First-principles data

Task: estimate the SCAN+rVV10 result for a Rb substitutional on Ba (Rb_{Ba}) in tetragonal BaSSe2 in P-421m (1 out of 8) (remark: doubtful: it includes the strain energy of another functional's geometry).
Answer: substitution energy 3.09 eV

Task: estimate the DFT-HSE06 result for tetragonal Nb4Ta5Zr in P4/mmm.
Answer: DOS within ~0.2 eV of EF 1.120 states/eV per atom

Task: estimate the r2SCAN+D3(BJ)-ATM result for a neutral S vacancy (site 2 of 3) in Ag3GeS4 in Pmn21 (32-atom cell).
Answer: DOS within ~0.4 eV of EF 0.492 states/eV per atom

Q: What does DFT-r2SCAN give for rhombohedral InScTe2 in R3m?
A: The DOS within ~0.4 eV of EF is 0.220 states/eV per atom.

Task: estimate the DFT-r2SCAN result for PtNi3O6 in R3.
Answer: lattice parameter a 4.991 Å and c lattice constant 13.49 Å

Task: estimate the AM05 result for rhombohedral La3ScSe8Y3 in R-3m.
Answer: DOS within ~0.4 eV of EF 0.518 states/eV per atom

Q: What does PET-OMat-S (machine-learned potential) give for a (110)-oriented cubic CuLaPdY surface in F-43m (5.0 Å thick)?
A: The specific surface energy is 0.63 J/m2.

Q: What does optPBE-vdW give for kotulskite (PdTe)?
A: The DOS within ~0.4 eV of EF is 0.513 states/eV per atom.

Task: estimate the DFT-HSE06 result for a (100)-oriented tetragonal GaNbO6Sr2 surface in I4/m (5.5 Å thick).
Answer: electron affinity (EA) 1.23 eV

Task: estimate the HSEsol result for V3B3C in Cmcm.
Answer: DOS within ~0.4 eV of EF 0.298 states/eV per atom

Q: What does DFT (LDA) give for a Hf substitutional on Sc (Hf_{Sc}) (5-fold site) in rhombohedral O5Sc2Zn2 in R3m (1 out of 8)?
A: The calculated largest energy gap near the Fermi level is 2.348 eV and the calculated HOMO-LUMO gap is 0.000 eV.

Task: estimate the DFT-r2SCAN result for a neutral Ba vacancy (V_{Ba}) in rhombohedral BBa2Pt6Sb in R-3m (30-atom supercell).
Answer: DOS within ~0.4 eV of EF 0.429 states/eV per atom

Task: estimate the HISS result for the (11-20) surface of Ta3Cu2Al3 in P3m1 (10.9 Å film) (remark: doubtful: it includes the strain energy of another functional's geometry).
Answer: specific surface energy 1.89 J/m2

Q: What does DFT-r2SCAN give for a (110)-oriented tetragonal Cu5Ta surface in P4/mmm (5.7 Å thick)?
A: The specific surface energy is 1.95 J/m2.

Task: estimate the DFT-r2SCAN result for Mg2Pd5Al in Pbam.
Answer: DOS within ~0.4 eV of EF 0.225 states/eV per atom

Task: estimate the EAM (force field) result for tetragonal Mo3Ti5 in P4/mmm.
Answer: atomic volume 16.7 A^3/atom

Q: What does r2SCAN+SOC give for a neutral Sr vacancy (V_{Sr}) (next to 4 Au and 8 Ge) in orthorhombic AuGe3Sr2 in Fmmm (24-atom supercell)?
A: The DOS within ~0.4 eV of EF is 0.294 states/eV per atom.

Task: estimate the DFT-HSE06 result for a (010)-oriented monoclinic BGaInP3 surface in Cm (5.5 Å thick).
Answer: specific surface energy 0.78 J/m2

Q: What does DFT-HSE06 give for a (100)-oriented tetragonal AuBr6Cs2Cu surface in I4/mmm (7.5 Å thick)?
A: The mean nearest-neighbour distance is 2.660 Å, the film thickness measured between the outermost atomic centers is 7.250 Å and the shortest interatomic distance is 2.255 Å.

Q: What does SevenNet-0 (machine-learned potential) give for a Hg substitutional on Au (Hg_{Au}) in cubic Au3La3Sb4 in I-43d (1 out of 12)?
A: The substitution energy is 0.89 eV.

Q: What does DFT-PBEsol give for Hf6CrSn2 in P-62m?
A: The atomic volume is 20.3 A^3/atom.

Q: What does HSEsol give for TiCu6GeSe8 in I-4m2?
A: The DOS within ~0.4 eV of EF is 0.467 states/eV per atom.

Q: What does BEEF-vdW give for a Ga substitutional on Nb (Ga_{Nb}) (site 3 of 3) in tetragonal BaNb7O9 in P4/mmm (1 out of 14)?
A: The DOS within ~0.4 eV of EF is 0.270 states/eV per atom.

Task: estimate the DFT-PBEsol result for tetragonal FeSn4 in P4/mcc.
Answer: lattice parameter a 6.113 Å, c lattice constant 5.882 Å, mass density 8.019 g/cc, mean nearest-neighbour distance 2.669 Å and shortest interatomic distance 2.669 Å

Task: estimate the DFT-r2SCAN result for Sb substituting for Cr in AlB2-type CrB2 in P6/mmm (1 in 8).
Answer: lattice parameter a 3.002 Å, c lattice constant 3.255 Å, mean distance between the dopant and its 12 nearest neighbours 2.485 Å and change in average atomic volume 8.188 %

Task: estimate the DFT-PBEsol result for a (11-20)-oriented rhombohedral AgMgPdSr surface in R3m (11.5 Å thick).
Answer: DOS within ~0.2 eV of EF 0.449 states/eV per atom

Task: estimate the DFT-r2SCAN result for a (110)-oriented tetragonal CoGa2Ir surface in P4/mmm (8.3 Å thick).
Answer: specific surface energy 1.54 J/m2

Q: What does optPBE-vdW give for a Nb substitutional on Zr (Nb_{Zr}) in tetragonal Ni2Si2Zr in I4/mmm (1 out of 5)?
A: The DOS within ~0.4 eV of EF is 0.610 states/eV per atom.

Q: What does optB88-vdW give for the (10-10) surface of Ti3W3Al2 in R32 (6.1 Å film) (remark: doubtful: it includes the strain energy of another functional's geometry)?
A: The specific surface energy is 2.35 J/m2.

Q: What does DFT-HSE06 give for tetragonal Au2Ga2NiPdPt2 in P4mm?
A: The DOS within ~0.4 eV of EF is 0.229 states/eV per atom and the alloy formation enthalpy from the P4mm parent compounds PtPdAuGa and PtNiAuGa is 15.86 meV/atom.

Task: estimate the DFT-HSE06 result for a neutral Li-on-Cd antisite defect (Li_{Cd}) (next to 6 Li, 3 P and 1 Sb) in rhombohedral Cd2Li2PSb in R3m (24-atom supercell).
Answer: calculated largest energy gap near the Fermi level 0.699 eV and calculated HOMO-LUMO gap 0.000 eV

Task: estimate the DFT-r2SCAN result for a (110)-oriented monoclinic AgCoY4 surface in C2/c (13.5 Å thick) (remark: doubtful: it includes the strain energy of another functional's geometry).
Answer: specific surface energy 0.89 J/m2